Formula & Symmetry & System & observed & Functional & Remark & Result \\
\hline
AgIrF5 & C2/c & 193Ir Mössbauer spectrum & - & r²SCAN & - & QS(Ir) -3.16 mm/s; Ir-site Vzz -20.1 ×10²¹ V/m²; asymmetry parameter η of the Ir EFG tensor 0.35 \\
GaNi5 & C2/m & - & - & r2SCAN + spin-orbit coupling & - & magnetic anisotropy energy density 0.48 MJ/m³; MAE 0.040 meV per magnetic atom; anisotropy field 2.8 T; hardness parameter κ 1.82; BH_max limit 37 kJ/m³ \\
CoMn3B4 & Pm & - & - & r2SCAN + spin-orbit coupling & - & orbital magnetic moment of cobalt with spins along the b axis 0.027 μB; m_orb(Co) for M ∥ [1 0 −4] 0.022 μB \\
Cs2CoCrSe4 & Fddd & - & - & r2SCAN+rVV10 & - & mean Cs Bader volume 38.5 Å³; mean Co Bader volume 13.7 Å³; mean Cr Bader volume 11.8 Å³; mean Se Bader volume 38.1 Å³ \\
AlAuPd5 & P4/mmm & 197Au Mössbauer effect & - & r²SCAN & - & QS(Au) 0.20 mm/s; Au-site Vzz 1.93 ×10²¹ V/m²; asymmetry parameter η of the Au EFG tensor 0.00 \\
Ga2Ir2Co2FeTi & P-4m2 & - & - & r2SCAN + spin-orbit coupling & - & magnetic anisotropy energy density -2.02 MJ/m³; MAE -0.44 meV per magnetic atom \\
GaCuFe2 & I4/mmm & - & - & r2SCAN + spin-orbit coupling & - & magnetic anisotropy energy density 0.46 MJ/m³; MAE 0.069 meV per magnetic atom; anisotropy field 0.94 T; hardness parameter κ 0.62; BH_max limit 295 kJ/m³ \\
MgHfIrPt & I-4m2 & 193Ir Mössbauer spectrum & - & r²SCAN & - & QS(Ir) 0.63 mm/s; Ir-site Vzz 4.08 ×10²¹ V/m²; asymmetry parameter η of the Ir EFG tensor 0.00 \\
IrRu5Cr2 & Amm2 & 193Ir Mössbauer effect & - & r²SCAN & - & QS(Ir) -0.32 mm/s; Ir-site Vzz -2.03 ×10²¹ V/m²; asymmetry parameter η of the Ir EFG tensor 0.19 \\
non-crystalline Zn20Sn20O60 (at.%) & - & manganese substitutional on tin, mean over sites, Fermi level at the valence band's top, against δ-Mn and grey Sn & - & r²SCAN & the same calculation in HSE06 failed its lab check; a learned potential made the glass & formation energy E^f[X^q] at q = 0 -0.20 eV; formation energy E^f[X^q] at q = -1 0.91 eV; formation energy E^f[X^q] at q = -2 3.41 eV \\
AuSn4(001) (Ccce)/Si(111) (Fd-3m) interface & - & - & - & r2SCAN+rVV10 & - & interface dipole barrier -0.41 eV \\
PtRb2As2 & Cmcm & - & - & r2SCAN + spin-orbit coupling & The undoped crystal's own electrons and holes change the coefficient by 10 μV/K or more up to 10¹⁹ per cm³ at 600 K and up to 10²⁰ at 900 K, and the second set's often at heavier doping and lower temperature too. Those values, of which some even have their sign reversed, hang on the gap, and on giving electrons and holes the same relaxation time. r2SCAN usually makes a gap too narrow & S_undoped(300 K) with DOS scattering -114 μV K⁻¹ \\
Sn2Sb2Te4S & P-3m1 & electrons & - & r2SCAN + spin-orbit coupling & The undoped crystal's own electrons and holes change the coefficient by 10 μV/K or more up to 10¹⁸ per cm³ at 300 K, up to 10¹⁹ at 600 K and up to 10²⁰ at 900 K, and the second set's often at heavier doping and lower temperature too. Those values, of which some even have their sign reversed, hang on the gap, and on giving electrons and holes the same relaxation time. r2SCAN usually makes a gap too narrow. HSE06 gives these bands a gap of 0.11 eV & thermopower S with 1e+21 carriers/cm³ at 300 K -50 μV K⁻¹ \\
germanium(II) telluride & Cmcm & - & GeTe (R3m): refractive index 6 & r2SCAN+rVV10 shifted to the HSE06 gap & - & index of refraction n for 589 nm light 3.18 \\
CuNi2Fe & I4/mmm & - & - & r2SCAN + spin-orbit coupling & - & Fe orbital magnetic moment (spin quantization axis along c) 0.055 μB; Fe orbital moment for magnetization along the a axis 0.053 μB \\
F-43m SiGe(110) on I-42d ZnSnP2(110) & - & - & - & r2SCAN+rVV10 with HSE06 band edges & not checked against measurements & conduction band offset ΔEc (positive if lower in the substrate) -0.18 eV \\